Calculated properties

compound & symmetry & system & functional & mean nearest-neighbour (NN) spacing [angstrom] & extent of the slab's atomic coordinates along the surface normal [angstrom] & closest atom–atom distance [angstrom] \\
\hline
MgBa$_{2}$As$_{2}$ (100) & Cmc2$_{1}$ & t$_{film}$ = 6.8 Å & HSE06 & 2.850 & 4.770 & 2.547 \\
Ru$_{2}$VNb (110) & P4/mmm & t$_{film}$ = 4.1 Å & r2SCAN & 2.507 & 2.004 & 2.443 \\